crystal & system & functional & remark & result \\
\hline
rutile-type TiO$_{2}$–SnO$_{2}$ superlattice with (110) interfaces & period: 2 + 1 cation planes, stress: zero, space group: P2/m & r2SCAN+rVV10 & not checked against measurements; the rutile cell can't hold a distortion that may lower it & ⟨Ti–X⟩ bond length 1.956 angstrom; minimum Ti bond distance d$_{min}$ 1.843 angstrom; effective coordination number (ECoN) of Ti 5.6; maximum titanium offset with respect to its site in the ideal structure 0.19 angstrom; ⟨Sn–X⟩ bond length 2.027 angstrom; minimum Sn bond distance d$_{min}$ 2.006 angstrom \\
TiO$_{2}$:Hf (α-PbO$_{2}$ structure, 1 Hf_Ti in the 8-f.u. cell) & fully relaxed, space group C2 & r2SCAN+rVV10 & not checked against measurements; the α-PbO2-type cell's phonons weren't tested & ⟨Ti–X⟩ bond length 1.942 angstrom; effective coordination number (ECoN) of Ti 5.5; ⟨Hf–X⟩ bond length 2.060 angstrom; effective coordination number (ECoN) of Hf 5.8 \\
TiO$_{2}$ (rutile) & epitaxial (001) film with 25% of the coherent strain on MoO$_{2}$, space group I212121 & r2SCAN+rVV10 & not checked against measurements; its symmetry isn't settled & ⟨Ti–X⟩ bond length 1.958 angstrom; minimum Ti bond distance d$_{min}$ 1.895 angstrom; effective coordination number (ECoN) of Ti 5.8; maximum titanium offset with respect to its site in the ideal structure 0.09 angstrom; maximum oxygen offset with respect to its site in the ideal structure 0.00 angstrom \\
rutile TiO$_{2}$ with 1 Ti replaced by Y and 1 by V in a supercell of 8 formula units & energetically most favorable arrangement found, stress-free monoclinic cell (Cm) & r2SCAN+rVV10 & not checked against measurements; functionals give different forms of the rutile cell & ⟨Ti–X⟩ bond length 1.921 angstrom; minimum Ti bond distance d$_{min}$ 1.814 angstrom; effective coordination number (ECoN) of Ti 5.2; maximum titanium offset with respect to its site in the ideal structure 0.36 angstrom; ⟨Y–X⟩ bond length 2.211 angstrom; minimum Y bond distance d$_{min}$ 2.183 angstrom \\
anatase TiO2 with 2 In for Ti and 2 Ta for Ti in 8 formula units & lowest arrangement found, stress-free, space group P-1 & r2SCAN+rVV10 & not checked against measurements & ⟨Ti–X⟩ bond length 1.957 angstrom; minimum Ti bond distance d$_{min}$ 1.843 angstrom; effective coordination number (ECoN) of Ti 5.8; maximum titanium offset with respect to its site in the ideal structure 0.17 angstrom; ⟨In–X⟩ bond length 2.118 angstrom; minimum In bond distance d$_{min}$ 2.078 angstrom \\
TiO$_{2}$:Ca,F (α-PbO$_{2}$ structure, 1 Ca_Ti and 2 F_O per cell of 16 f.u.) & lowest-energy config. found, stress σ = 0, s.g. C2 & r2SCAN+rVV10 & not checked against measurements; the α-PbO2-type cell's phonons weren't tested & ⟨Ti–X⟩ bond length 1.938 angstrom; effective coordination number (ECoN) of Ti 5.4; ⟨Ca–X⟩ bond length 2.190 angstrom; effective coordination number (ECoN) of Ca 5.8 \\
(Al, Ta) co-doped TiO$_{2}$ in the α-PbO$_{2}$ structure (1 Al and 1 Ta on Ti sites per 8 f.u.) & lowest-energy config. found, stress σ = 0, s.g. P1 & r2SCAN+rVV10 & not checked against measurements; the α-PbO2-type cell's phonons weren't tested & ⟨Ti–X⟩ bond length 1.940 angstrom; effective coordination number (ECoN) of Ti 5.5; ⟨Ta–X⟩ bond length 1.966 angstrom; effective coordination number (ECoN) of Ta 5.6; ⟨Al–X⟩ bond length 1.912 angstrom; effective coordination number (ECoN) of Al 5.9 \\
rutile-type TiO$_{2}$–GeO$_{2}$ superlattice with (100) interfaces & 2 and 2 cation planes in turn, stress-free, space group Pmn21 & r2SCAN+rVV10 & not checked against measurements & ⟨Ti–X⟩ bond length 1.944 angstrom; minimum Ti bond distance d$_{min}$ 1.910 angstrom; effective coordination number (ECoN) of Ti 5.9; maximum titanium offset with respect to its site in the ideal structure 0.06 angstrom; ⟨Ge–X⟩ bond length 1.896 angstrom; minimum Ge bond distance d$_{min}$ 1.889 angstrom \\
rutile-structured TiO$_{2}$ with Ti-site Si substitution (1 in 8 f.u.) & P1 film, (110) orientation, epitaxially clamped to RuO$_{2}$ & r2SCAN+rVV10 & not checked against measurements; for one orientation of the dopants & ⟨Ti–X⟩ bond length 1.957 angstrom; minimum Ti bond distance d$_{min}$ 1.833 angstrom; effective coordination number (ECoN) of Ti 5.6; maximum titanium offset with respect to its site in the ideal structure 0.20 angstrom; ⟨Si–X⟩ bond length 1.829 angstrom; minimum Si bond distance d$_{min}$ 1.798 angstrom \\
TiO$_{2}$:Hf (α-PbO$_{2}$ structure, 2 Hf_Ti in the 8-f.u. cell) & one quasi-random cell, stress-free, space group Pc & r2SCAN+rVV10 & not checked against measurements; the α-PbO2-type cell's phonons weren't tested & ⟨Ti–X⟩ bond length 1.939 angstrom; effective coordination number (ECoN) of Ti 5.4; ⟨Hf–X⟩ bond length 2.063 angstrom; effective coordination number (ECoN) of Hf 5.9 \\
anatase TiO$_{2}$ co-doped with 1 Sc and 1 Ta on Ti sites per 16 formula units & lowest-energy configuration found, zero stress, space group Pmm2 & r2SCAN+rVV10 & not checked against measurements & ⟨Ti–X⟩ bond length 1.948 angstrom; minimum Ti bond distance d$_{min}$ 1.881 angstrom; effective coordination number (ECoN) of Ti 5.9; maximum titanium offset with respect to its site in the ideal structure 0.10 angstrom; ⟨Sc–X⟩ bond length 2.046 angstrom; minimum Sc bond distance d$_{min}$ 2.010 angstrom \\
α-PbO$_{2}$-type TiO$_{2}$ supercell (8 formula units) containing 2 Gd on the Ti sublattice and 1 oxygen vacancy & lowest-energy config. found, stress σ = 0, s.g. P1 & r2SCAN+rVV10 & not checked against measurements; the α-PbO2-type cell is probably only metastable; the α-PbO2-type cell is partly reconstructed; the α-PbO2-type cell's phonons weren't tested & ⟨Ti–X⟩ bond length 1.912 angstrom; effective coordination number (ECoN) of Ti 5; ⟨Gd–X⟩ bond length 2.334 angstrom; effective coordination number (ECoN) of Gd 6.9 \\